Calculated properties

BaRhO6Br [P312] | LDA | computed smallest direct gap: 0.737 eV